La2TiO5 [Pnma], +2% biaxial strain in the (010) plane, other dimensions held
functional: PBEsol
E(ε) − E(0): 9.173 meV atom⁻¹
mean in-plane stress (negative in compression): 4.716 GPa

karrooite (magnesium dititanate), biaxial ε∥ = +1%, (001) plane
functional: PET-MAD-S 1.6+D3(BJ) (machine-learned potential)
E(ε) − E(0): 2.504 meV atom⁻¹
mean in-plane stress (negative in compression): 3.508 GPa

CoAl (cobalt aluminide) [R-3m], biaxial ε∥ = -1%, (0001) plane
functional: PET-OMat-S (machine-learned potential)
E(ε) − E(0): 2.334 meV atom⁻¹
mean in-plane stress (negative in compression): -2.959 GPa

ZrMoTe4 [P-6m2], biaxial ε∥ = +3%, (0001) plane
functional: rev-vdW-DF2
E(ε) − E(0): 15.87 meV atom⁻¹
mean in-plane stress (negative in compression): 3.102 GPa

InOF (indium oxyfluoride) [Fddd], shear strain of +6.75% between the [100] and [010] directions
functional: PBEsol
E(ε) − E(0): 12.93 meV atom⁻¹
shear stress σs: 4.864 GPa

Ti6CN5 [P2/m], uniaxially strained by +3% along [010]
functional: PBEsol
E(ε) − E(0): 11.58 meV atom⁻¹
uniaxial stress σ (positive in tension): 13.34 GPa

ordered Si0.5Ge2.5N4 [Pm], shear strain of +2.25% between the [010] and [001] directions
functional: PBE
E(ε) − E(0): 1.412 meV atom⁻¹
shear stress σs: 1.561 GPa

cubic barium zirconate [Pm-3m], biaxial ε∥ = -1%, (111) plane
functional: optB88-vdW
E(ε) − E(0): 2.950 meV atom⁻¹
mean in-plane stress (negative in compression): -3.141 GPa

ordered Hf0.75Zr0.25O2 [Amm2], biaxial ε∥ = +0.75%, (001) plane
functional: PBE
E(ε) − E(0): 1.987 meV atom⁻¹
mean in-plane stress (negative in compression): 4.094 GPa

Si4CGe3 [Amm2], uniaxially strained by -3% along [100]
functional: PET-OMAD-S (machine-learned potential)
E(ε) − E(0): 6.756 meV atom⁻¹
uniaxial stress σ (positive in tension): -4.024 GPa

paraelectric lithium tantalate, ε = -2.25% along [1-100], all other strain components zero
functional: SevenNet-l3i5 (machine-learned potential)
E(ε) − E(0): 4.889 meV atom⁻¹
uniaxial stress σ (positive in tension): -6.391 GPa

hexagonal lanthanum bromide, biaxial ε∥ = +2.4%, (0001) plane
functional: CHGNet 0.3.0 (machine-learned potential)
E(ε) − E(0): 1.666 meV atom⁻¹
mean in-plane stress (negative in compression): 0.326 GPa

Ti3Cu2Al [Pmmn], uniaxially strained by +2.4% along [010]
functional: EAM (force field)
remark: doubtful: it relaxed to a cell whose proportions differ from the given one's by over 8%
E(ε) − E(0): 0.756 meV atom⁻¹
uniaxial stress σ (positive in tension): 0.589 GPa

ordered Sc0.5In0.5N [R-3m], (0001) in-plane biaxial strain of -3.6%, no out-of-plane cell relaxation
functional: PBEsol
E(ε) − E(0): 53.63 meV atom⁻¹
mean in-plane stress (negative in compression): -21.42 GPa

cobalt aluminate spinel, ε = -3.6% along [110], all other strain components zero
functional: rigid-ion Morse (force field)
E(ε) − E(0): 14.03 meV atom⁻¹
uniaxial stress σ (positive in tension): -13.76 GPa

WCrB8 [C2/m], biaxial ε∥ = +1.6%, (010) plane
functional: PET-OMat-S (machine-learned potential)
E(ε) − E(0): 9.232 meV atom⁻¹
mean in-plane stress (negative in compression): 11.18 GPa

Mg2AsCl [R3m], uniaxially strained by +1.5% along [0001]
functional: PBE
E(ε) − E(0): 0.346 meV atom⁻¹
uniaxial stress σ (positive in tension): 0.288 GPa

CuAlAsCl [R3m], biaxial ε∥ = +2.4%, (0001) plane
functional: vdW-DF-cx
E(ε) − E(0): 8.701 meV atom⁻¹
mean in-plane stress (negative in compression): 2.574 GPa

ordered Ba0.5Ca0.5TiO3 [P4/mmm], uniaxially strained by +0.8% along [110]
functional: CHGNet 0.3.0 (machine-learned potential)
E(ε) − E(0): 0.556 meV atom⁻¹
uniaxial stress σ (positive in tension): 1.759 GPa

WGeSi [Amm2], +2% uniaxial strain along [010], other dimensions held
functional: AM05
E(ε) − E(0): 7.666 meV atom⁻¹
uniaxial stress σ (positive in tension): 8.598 GPa

t-tellurium, biaxial ε∥ = +0.8%, (0001) plane
functional: PBE+D3(BJ)
E(ε) − E(0): 0.481 meV atom⁻¹
mean in-plane stress (negative in compression): 0.316 GPa

A-type scandium oxide, uniaxially strained by +3.6% along [11-20]
functional: PBEsol
E(ε) − E(0): 1.355 meV atom⁻¹
uniaxial stress σ (positive in tension): 1.606 GPa

ordered Ga0.75Al0.25As [P3m1], uniaxially strained by -1.5% along [0001]
functional: MACE-MPA-0+D3(BJ) (machine-learned potential)
E(ε) − E(0): 2.333 meV atom⁻¹
uniaxial stress σ (positive in tension): -2.179 GPa

ordered W0.75Mo0.25Ge0.25Si1.75 [I4mm], biaxial ε∥ = +1.5%, (110) plane
functional: SevenNet-0 (machine-learned potential)
E(ε) − E(0): 5.361 meV atom⁻¹
mean in-plane stress (negative in compression): 4.068 GPa

Cd7SSe2Te4 [Cm], (001) in-plane biaxial strain of +1.6%, no out-of-plane cell relaxation
functional: SevenNet-0 (machine-learned potential)
E(ε) − E(0): 3.910 meV atom⁻¹
mean in-plane stress (negative in compression): 1.158 GPa

HfSi5N8 [I-4], uniaxially strained by +0.8% along [001]
functional: PET-MAD-S 1.6 (machine-learned potential)
E(ε) − E(0): 0.329 meV atom⁻¹
uniaxial stress σ (positive in tension): 1.319 GPa

ordered MoS0.25Se1.75 [P3m1], biaxial ε∥ = -2.4%, (0001) plane
functional: GFN1-xTB (tight binding)
remark: doubtful: it relaxed to a cell whose proportions differ from the given one's by over 8%
E(ε) − E(0): 11.68 meV atom⁻¹
mean in-plane stress (negative in compression): -4.059 GPa

CdSnSiGeO7 [P1], +2.4% uniaxial strain along [010], other dimensions held
functional: r2SCAN
E(ε) − E(0): 4.776 meV atom⁻¹
uniaxial stress σ (positive in tension): 5.526 GPa

ZrMo2O8 [C2/c], +2% uniaxial strain along [100]
functional: SevenNet-0 (machine-learned potential)
E(ε) − E(0): 1.150 meV atom⁻¹
uniaxial stress σ (positive in tension): 1.388 GPa

TiSi2O6 [C222], +2% uniaxial strain along [100], other dimensions held
functional: rigid-ion Morse (force field)
E(ε) − E(0): 3.352 meV atom⁻¹
uniaxial stress σ (positive in tension): 3.428 GPa

ordered Ge1.5Si1.5N4 [C2], ε = +1% along [100], all other strain components zero
functional: PBE
E(ε) − E(0): 1.293 meV atom⁻¹
uniaxial stress σ (positive in tension): 4.121 GPa

InGaAlP3 [Cm], -0.8% biaxial strain in the (100) plane
functional: MACE-MPA-0 (machine-learned potential)
E(ε) − E(0): 1.438 meV atom⁻¹
mean in-plane stress (negative in compression): -1.272 GPa